Calculated properties

At the GGA-PBE level, an As-on-Se substitution (next to 2 Cd and 2 Hg) in Cd₃HgS₂Se₂ (space group No. 25) (1 of 8 replaced) shows a lattice constant a of 4.275 Å, a lattice constant b of 8.550 Å, a lattice constant c of 6.145 Å, a mean distance from the doped site to its 4 nearest neighbours of 2.601 Å and a change in volume per atom of -0.206 %.
At the GGA-PBEsol level, HfZrN (space group No. 31) shows a density of states within about 0.4 eV of the Fermi level of 0.464 states/eV per atom.
At the GGA-PBE level, Ga₂NP (space group No. 156) shows a volume of 16.1 Å³/atom.
According to GGA-PBEsol, a (112̄0)-oriented surface of Al₂CO (aluminum monoxycarbide) (space group No. 187) (3.5 Å thin film) has a surface energy of 1.25 J/m2.
At the GGA-PBEsol level, the NaCl-type rubidium bromide(001) surface (10.2 Å thin film) shows an electron affinity of 1.57 eV.
According to MACE-MPA-0 (machine-learned potential), Sc₃In₂GaN₆ (space group No. 12) has a volume of 11.8 Å³/atom.
According to r2SCAN+D3(BJ), P substituting for Se (site 2 of 3) in TaMoSSe3 (space group P3m1) (8.33% P) has a lattice constant a of 3.346 Å, a lattice constant c of 12.69 Å, a mean distance from the doped site to its 3 nearest neighbours of 2.444 Å and a change in volume per atom of -0.615 %.
According to rigid-ion Morse (force field), Ti₂GeO₆ (space group No. 5) has a transverse speed of sound in a polycrystal of 2.663 km/s and an elastic Debye temperature of 337.1 K.